Calculated properties

When monoclinic ordered Zr₀.₅Ti₀.₅O₂ in #5 (biaxially strained by +1.5% in the (001) plane) is calculated with PBEsol, the V/N is 13.0 Å3/atom.

We ran PBEsol on Ag3GaP2O8 in C2/m and found that its computed smallest direct gap is 1.554 eV.

We ran LDA on full-Heusler MnCo₂Al and found that its electronic DOS in a window of about ±0.2 eV centered on the Fermi energy is 0.556 states/eV per atom, its average Fermi velocity is 1.563 10⁵ m/s, its spin polarization near the Fermi level is 84.53 % and its maximum spin magnetic moment on a single atom is 2.495 μB.

When monoclinic ordered Sc₀.₄In₀.₄Ga₀.₂N in #12 is calculated with PBEsol (remark: without LO-TO splitting), the highest optical phonon frequency at Γ is 599 cm⁻¹.

When orthorhombic ordered Mg₀.₂₅Cd₀.₅Hg₀.₂₅S in #38 is calculated with LDA, the ΔE_f is -0.76 eV atom⁻¹.

When orthorhombic CaB₂Se₄ in #66 is calculated with PBEsol, the Hill-averaged shear modulus G_H is 28.24 GPa, the VRH Young's modulus is 69.92 GPa, the VRH Poisson's ratio is 0.238, the polycrystalline longitudinal sound velocity is 4.314 km/s and the speed of sound (shear waves, polycrystal) is 2.530 km/s.

We ran Stillinger-Weber (force field) on triclinic ordered CdS₀.₂Te₀.₄Se₀.₄ in #1 and found that its speed of sound (shear waves, polycrystal) is 2.174 km/s and its Debye temperature (elastic) is 233.3 K.

When cubic Ca₂AuSb in #225 is calculated with r2SCAN, the V/N is 26.3 Å3/atom.

We ran GFN1-xTB (tight binding) on tetragonal ordered GaAs₀.₈Sb₀.₂ in #119 (remark: without LO-TO splitting) and found that its highest optical phonon frequency at Γ is 240 cm⁻¹.

We ran PBEsol on rhombohedral ordered Hg₀.₆Cd₀.₄Se in #160 and found that its ΔE_f is -0.35 eV atom⁻¹.

When monoclinic Tl₂PdHgCl₆ in #12 is calculated with r2SCAN, the ε(0) is 11.2.

When hexagonal MgTi₅ in #187 (external pressure of 15 GPa) is calculated with r2SCAN, the electronic DOS in a window of about ±0.2 eV centered on the Fermi energy is 0.799 states/eV per atom.

When tetragonal CsNaHgSe₂ in #119 is calculated with HSE06, the calculated density is 5.456 g/cm^3, the mean nearest-neighbour (NN) spacing is 3.004 Å, the length of lattice vector a is 4.581 Å, the unit-cell parameter c is 14.92 Å and the mean bond length between the Se site and its 4 nearest neighbours is 2.783 Å.

We ran PBEsol on trigonal Hg₅MnSe₂Te₄ in #156 (remark: not the ground state) and found that its ΔE_f is -0.11 eV atom⁻¹.

When orthorhombic CoNiCu in #44 is calculated with LDA, the computed energy band gap is 0.00 eV.

When tetragonal MoCoAl₂ in #123 is calculated with optB88-vdW (remark: not the ground state; doubtful), the V/N is 13.8 Å3/atom.